Calculated properties

Within a mean-field microkinetic model on RPBE//rev-vdW-DF2 (worse than guessing on published processes), three-step thermal ALD of MoSi<sub>2</sub> (MoI<sub>4</sub> pulse, then Si<sub>2</sub>Cl<sub>6</sub> pulse, then H<sub>2</sub> pulse) on Si-terminated hexagonal MoSi<sub>2</sub>(10-11) (doses: 10 Pa for 2 s then 100 Pa for 10 s then 100 Pa for 10 s, with 5 s purges) (remark: this model missed its lab check; growth from the precursor alone may be false; saturation is unsure, as dense layers rebuild the surface; unlimited, CVD-like growth from an endless supply of gas, off the film's composition) is found to have a net Mo growth per cycle (200 °C) of 0.61 atoms/nm², a net Si growth per cycle (200 °C) of 0.00 atoms/nm², a net Mo growth per cycle (300 °C) of 23 atoms/nm², a net Si growth per cycle (300 °C) of 0.00 atoms/nm², a net Mo growth per cycle (400 °C) of 340 atoms/nm² and a net Si growth per cycle (400 °C) of 0.00 atoms/nm².
the aqueous In–P oxidation reaction between H<sub>2</sub>O<sub>2</sub> and the In(OH)<sub>2</sub>(H<sub>2</sub>O)–PH<sub>2</sub> molecular cluster model of InP (2 further explicit waters, etchant at 1 mol/L, multistep oxidation) was studied in B3LYP-D4/C-PCM (remark: this method missed its lab check; B3LYP-D4 and ωB97M-V disagree, so the saddle may be misplaced; the metal has fewer neighbors than in many solids, so may react far more easily than its film; the metal may hold too few waters; ωB97M-V's barriers on metals are below measured ones), where its Gibbs energy rise at 25 °C (between the two points that set ωB97M-V's barrier) equals 92.8 kJ/mol.
the gas-phase protolysis MoCp2Cl2 + CH3OH → Mo(CH3O)Cp2Cl + HCl was studied in r2SCAN-D4//ωB97X-D3(BJ) (remark: the same calculation in ωB97M-V missed its lab check on transition metals' reaction enthalpies), where its reaction enthalpy at 298 K equals 52.1 kJ/mol.
Os at the Ga position in zinc blende GaP [F-43m, No. 216] (net spin 0 μB at charge +1 and 1 μB at charge 0) was studied in HISS, where its mass-weighted displacement ΔQ between the charge states (+1/0) equals 2.12 amu^½ Å and its largest displacement of an atom between the charge states (+1/0) equals 0.13 Å.
A Ga atom (bonded to 4 O and 1 H; to 5 O without the defect; 1.75 Å from the defect) at an O vacancy holding one H (charge -1; as H on metal; the missing O was bonded to 3 Ga; nearest metals Ga at 1.7 Å, Ga at 1.8 Å, Ga at 2.2 Å, In at 3.2 Å and Ga at 3.4 Å) in amorphous In-Ga oxide (In:Ga = 1:5) was studied in LAK on r2SCAN geometries (remark: such values missed their lab check; a learned potential made the glass; metals trap two of the electrons, and in HSE06 such forms are almost never as stable as charge +1), where its quadrupole coupling C_Q of ⁷¹Ga equals 7.6 MHz.
The reaction B(C2H5)2* → BC2H5* + H* + C2H4(g) (β-hydride elimination; the group's β H atom goes to a surface Ge atom that is three or more bonds from its site) at the two atoms of one dimer (Ge-B(C2H5)2 and Ge-H) on otherwise clean Si(001)-2×1, with its top layer of Ge (2.36 nm² cell) was studied in RPBE//r2SCAN+rVV10 (remark: not checked against measurements), where its reaction energy (to the separated products) equals 2.10 eV.
Within PBEsol, perovskite SrZrO3 with 1 Bi for Sr and 1 Li for Sr in 8 formula units (lowest arrangement found, stress-free, space group Pm, pseudocubic axes a ≤ b ≤ c) (remark: the same calculation in r2SCAN+rVV10 missed its lab check; the cell is polar, so this may be a frozen ferroelectric's response) is found to have a soft-mode frequency along a of 61 cm-1, a soft-mode frequency along b of 205 cm-1, a soft-mode frequency along c of 57 cm-1, a soft-mode share of the ionic permittivity along a of 0.11, a soft-mode share of the ionic permittivity along b of 0.23 and a soft-mode share of the ionic permittivity along c of 0.27.
the aqueous cleavage of the Si-Sb bond of SiH2(OH)-SbH2 (a cluster model of antimony-doped silicon) by F⁻ with NH4⁺ (3 further explicit waters, etchant at 1 mol/L, its parts already together, associative path) was studied in ωB97M-V/C-PCM//B3LYP-D4 (remark: this method missed its lab check; the vibrations don't confirm a saddle), where its Gibbs energy of the first transition state relative to the separated reactants (Si-F forms, 25 °C) equals 38.3 kJ/mol.
Within r2SCAN+rVV10 with PBEsol's Born charges and ε∞, perovskite (SrZrO<sub>3</sub>)_8 containing 2 substitutional Hf at Zr positions (one quasi-random cell, stress-free, space group P21/m, pseudocubic axes a ≤ b ≤ c, single domain at 0 K and fixed strain) (remark: not checked against measurements) is found to have a permittivity between fields of ±1 MV/cm (along a) of 33.7, a polarization induced by 1 MV/cm (along a) of 2.90 μC/cm² and an energy density stored at 1 MV/cm (along a) of 1.44 J/cm³.
Within HSE06 on r2SCAN geometries, an O atom (bonded to 1 In and 2 Zn; 2.90 Å from the defect) at an O vacancy with one H 2.6 Å away (charge -1; as H on metal; the missing O was bonded to 2 In and 1 Zn; the metals nearest to the vacant site are Zn at 1.7 Å, In at 1.7 Å, In at 1.9 Å, In at 3.2 Å and Zn at 3.7 Å) in indium zinc oxide (amorphous, 1 In per 2 Zn) (remark: such values missed their lab check; a learned potential made the glass; metals trap two of the electrons, and in HSE06 such forms are almost never as stable as charge +1) is found to have a quadrupole coupling C_Q of ¹⁷O of 3.39 MHz.
Within LAK on r2SCAN geometries, Zn-substituted InSb (F-43m, 3.12% Zn occupancy on the In site, 4.5×10²⁰ cm⁻³) (periodic array of neutral dopants, at the undoped r2SCAN+rVV10 lattice, no spin-orbit coupling) (remark: not checked against measurements) is found to have a Fermi level below the valence band edge of 0.195 eV and a Fermi level below the conduction band edge of 0.537 eV.
Within DD-PBE0 on HSE06 geometries, a complex of Ge at the Al position and S at the N position in w-AlN (charge -1, spin 1/2, about Cs symmetry, nucleus: N with 4 Al at 1.86 to 1.92 Å, 3.11 Å from the atom with the most spin, mean of 2 alike) is found to have an isotropic ¹⁴N hyperfine coupling a of 8.50 MHz, an axial ¹⁴N hyperfine coupling b (A∥ = a + 2b) of 0.76 MHz, a quadrupole coupling eQVzz/h of ¹⁴N of 0.26 MHz and a net spin on the atom (in its Voronoi cell) of 0.020 electrons.
Within r2SCAN, interstitial He (He<sub>i</sub>) diffusion in Ni<sub>2</sub>Si [Pnma, No. 62] (at the highest saddle for diffusion in three dimensions, He next to 3 Ni and 1 Si) (remark: rough, from a coarse k-mesh) is found to have a relaxation volume of 10.4 Å³.
Within PBE0-D3(BJ)/SMD//B3LYP-D4, HCl attack on a NbO(OH)2-ONbO(OH)2 cluster representing Nb2O5 with Nb–O bond rupture in aqueous medium (3 extra explicit H2O, [preassociated etchant] = 1 M, via initial coordination of the entering group to the metal) (remark: this method missed its lab check; the change with temperature is unreliable; the metal has fewer neighbors than in many solids, so may react far more easily than its film; the metal may hold too few waters; ωB97M-V's barriers on metals are below measured ones; forms with a further bridge, which can be much lower, were left out) is found to have a log10 of the Eyring rate per bond in s⁻¹ (80 °C, 1 mol/L of preassociated etchant) of 7.9.
Within HSE06//r2SCAN+rVV10, the removal of one surface atom as H2O(g) on (111)-oriented bixbyite-phase In<sub>2</sub>O<sub>3</sub> with HBr adsorbed on its previously bare surface at an areal density of 5.1 nm⁻² (1.78 nm² cell) (remark: not checked against measurements; a rebuilt layer, which a real surface needn't reach; an upper bound) is found to have a removal energy (at the easiest site found, with any ligands taken from the surface) of 1.04 eV.
Within HSE06, extra O atom at an interstitial site near the amorphous HfO<sub>2</sub>/amorphous InGa<sub>3</sub>Zn<sub>2</sub>O<sub>8</sub> interface (0.7 Å into the amorphous HfO2 from interface 1, bonded to 2 O at charge +2, bonded to 2 Hf + 2 Zn at charge -2) (remark: one site in one model) is found to have a net spin moment (charge state 0) of 0.00 μB, a length of the O atom's shortest bond, to O (charge state 0) of 1.458 Å and an intrinsic atomic orbital (IAO) charge of the O atom (charge state 0) of -0.59 e.